{"formula": "LiAl₃B₂O₈", "sg": "P2₁/c, no. 14", "xc": "r2SCAN", "density [g/cm³]": 3.60, "energy above competing phases [meV/atom]": -2, "cohesive energy [eV/atom]": 6.38}